An O atom (neighbours Zn at 1.91 Å (which has 4 O), Ga at 1.92 Å (5 O), Zn at 2.00 Å (4 O), Ga at 2.09 Å (4 O); 2.44 Å from the defect) at interstitial H (charge -1; as H on metal; nearest metals Ga at 1.6 Å, Zn at 2.0 Å, Ga at 2.6 Å, Zn at 3.1 Å and In at 3.2 Å) in a-InGaZnO4 at a low density of 5.53 g/cm³ was studied in HSE06 ΔSCF on r2SCAN geometries (remark: not checked against measurements; a learned potential made the glass; usually not the lowest form at this charge; without the cell's charged background, about 0.2 eV higher per unit of positive charge), where its ΔEB(O 1s) with respect to the pristine-film O average equals -0.33 eV.

Au_ad on free-standing puckered single-layer SnS was studied in HSE06 (remark: not checked against measurements), where its binding energy of the free neutral atom to the sheet (positive if bound) equals 1.25 eV.

Within ωB97X-D3(BJ), the product complex of the gas-phase silylation Cu(acac)2 + SiH4 → Cu(SiH3)(acac) + Hacac (doublet; Hacac: acetylacetone (enol), acac: acetylacetonate) is found to have an interatomic distance R(Cu-O) for the bond cleaved during the reaction of 2.09 Å, a Mayer bond index of the Cu-O bond that the reaction cleaves of 0.28, an interatomic distance R(H-Si) for the bond cleaved during the reaction of 4.15 Å, a Mayer bond index of the H-Si bond that the reaction cleaves of 0.00, a Cu-Si internuclear distance for the bond formed in going from reactants to products of 2.33 Å and a Mayer bond index of the Cu-Si bond that the reaction creates of 0.88.

Within r2SCAN-D4//ωB97X-D3(BJ), the C2F5 + CN dissociation channel of the isolated C2F5CN molecule (parent molecule: pentafluoropropionitrile) (remark: not checked against measurements) is found to have a bond dissociation energy at 0 K of 4.52 eV.

Within PBEsol + Boltzmann transport with a constant relaxation time, Heusler AlScAu2 (r2SCAN-relaxed structure) (remark: the same calculation in r2SCAN missed its lab check on Hall coefficients for a constant mean free path) is found to have a weak-field ordinary Hall coefficient at 295 K of 0.115 ×10⁻¹⁰ m³/C.

Within r2SCAN molecular dynamics, the recoil ejection of F from the surface of α-quartz SiO2(0001) with 9.7 geminal silanols per nm², then modified (added HF: 0.7 per nm²) (individual trajectory of fluorine recoiling perpendicularly outward from 2.44 Å below the slab's highest atom, initial kinetic energy 10.22 eV, 1 F–Si bond to the surface, 0 K, 1.44 nm² cell) is found to have an attractive force drawing F back to the surface after 57.2 fs of 0.50 eV/Å and an attractive force drawing F back to the surface after 70.7 fs of 0.33 eV/Å.

Within LDA, Gd-doped polar orthorhombic HfO2 (Pca2₁) with Gd on 12.5% of cation sites and charge-compensating vacancies on 3.12% of O sites ((001) film, -2% biaxial strain, one Hf28Gd4O62 SQS) (remark: not checked against measurements) is found to have an εr^S (static, mean) of 21.7, a static relative permittivity εr along the film normal at constant strain of 24.3, a direction-averaged optical permittivity of 5.05, an ε11^S (static, a = long axis) of 19.0, a strain-clamped static dielectric constant εbb of 21.8 and a static dielectric constant along the polar c axis at fixed strain of 24.3.

Within r2SCAN, an O atom (bonded to 2 Ga and 1 Zn at 1.85 to 2.05 Å) in a-Ga-Zn-O (cation ratio Ga:Zn = 1:2) (pristine, quenched model 2) (remark: such values missed their lab check; a learned potential made the glass) is found to have a ¹⁷O QCC (C_Q) of 5.56 MHz and a ηQ of 0.36.